DFT results

PBEsol run on ZrVSiGe (Pmm2), under an applied pressure of 10 GPa finished: longest Ge bond length in the first coordination shell = 3.020 Å, ΔV/V0 = -6.051 %
PBEsol run on ordered Ge0.75Si0.25O2 (Cmmm) finished: longest Ge bond length in the first coordination shell = 1.921 Å
PBEsol run on CrGe2S3 (Immm), -2.4% uniaxial deformation along [001] finished: longest Ge bond length in the first coordination shell = 2.699 Å, mean transverse normal strain = 0.762 %
PBEsol run on HfMn3Fe3Ge6 (P2), -1% uniaxial deformation along [100] finished: longest Ge bond length in the first coordination shell = 2.733 Å, mean transverse normal strain = 0.224 %
PBE run on CoPtGeSi (Pm), (001) biaxial strain, ε = +1.5% finished: longest Ge bond length in the first coordination shell = 2.878 Å, strain perpendicular to the (001) plane = -1.446 %
PBE run on GeSi5N8 (Pm), -2.4% biaxial strain in the (001) plane finished: longest Ge bond length in the first coordination shell = 1.832 Å, strain perpendicular to the (001) plane = 1.724 %
r²SCAN run on Sn2Ge3 (Cm), +0.75% biaxial strain in the (001) plane finished: longest Ge bond length in the first coordination shell = 2.700 Å, strain perpendicular to the (001) plane = -0.487 %
PBE run on Pd4GeSi3 (Pm), +2% uniaxial strain along [100] finished: longest Ge bond length in the first coordination shell = 2.861 Å, mean transverse normal strain = -0.808 %
PBEsol run on Ca2Mg2HfScGe4 (Amm2), (001) biaxial strain, ε = +0.8% finished: longest Ge bond length in the first coordination shell = 3.048 Å, strain perpendicular to the (001) plane = -0.359 %
PBEsol run on Pt3NiGeSi3 (Pm), +1% uniaxial deformation along [100] finished: longest Ge bond length in the first coordination shell = 2.788 Å, mean transverse normal strain = -0.356 %
PBEsol run on GeSi2O6 (C222), (100) biaxial strain, ε = +1.2% finished: longest Ge bond length in the first coordination shell = 1.736 Å, strain perpendicular to the (100) plane = -1.172 %
PBEsol run on PdPt5Ge3 (Amm2) finished: longest Ge bond length in the first coordination shell = 2.736 Å
r²SCAN run on GeSi4C5 (Cm), +4.5% biaxial strain in the (100) plane finished: longest Ge bond length in the first coordination shell = 2.000 Å, strain perpendicular to the (100) plane = -2.010 %
PBEsol run on PdNiGeSi (Pmn21) finished: longest Ge bond length in the first coordination shell = 2.795 Å
PBEsol run on SnSi2Ge3 (C222), (001) biaxial strain, ε = +2% finished: longest Ge bond length in the first coordination shell = 2.611 Å, strain perpendicular to the (001) plane = -1.679 %
rev-vdW-DF2 run on MgGeO2 (Cmc21), +0.75% uniaxial deformation along [010] finished: longest Ge bond length in the first coordination shell = 2.196 Å, mean transverse normal strain = -0.204 %
PBEsol run on ordered Ni2Ge0.5Si0.5 (Pmn21), -1% uniaxial deformation along [010] finished: longest Ge bond length in the first coordination shell = 2.640 Å, mean transverse normal strain = 0.311 %
r²SCAN run on ordered Si0.125Ge0.875 (Cm), under an applied pressure of 4 GPa finished: longest Ge bond length in the first coordination shell = 2.430 Å, ΔV/V0 = -4.644 %
r²SCAN run on HfGeTi2O8 (P2), (001) biaxial strain, ε = +1.2% finished: longest Ge bond length in the first coordination shell = 1.935 Å, strain perpendicular to the (001) plane = -1.424 %
r²SCAN run on ordered TiSi0.5Ge1.5 (C2), -0.5% uniaxial deformation along [001] finished: longest Ge bond length in the first coordination shell = 2.880 Å, mean transverse normal strain = 0.123 %
PBEsol run on ordered Sn0.5Ge2Si0.5N4 (Pm), -0.8% uniaxial deformation along [100] finished: longest Ge bond length in the first coordination shell = 1.892 Å, mean transverse normal strain = 0.215 %
PBEsol run on ordered PtSi0.25Ge0.75 (Pm), (100) biaxial strain, ε = -0.5% finished: longest Ge bond length in the first coordination shell = 2.986 Å, strain perpendicular to the (100) plane = 0.579 %
r²SCAN run on ordered Ge0.5Si0.5O2 (P21/c), +0.75% uniaxial deformation along [001] finished: longest Ge bond length in the first coordination shell = 1.890 Å, mean transverse normal strain = -0.205 %
PBEsol run on CoCuGe2 (Pmn21), -1% biaxial strain in the (100) plane finished: longest Ge bond length in the first coordination shell = 2.842 Å, strain perpendicular to the (100) plane = 1.362 %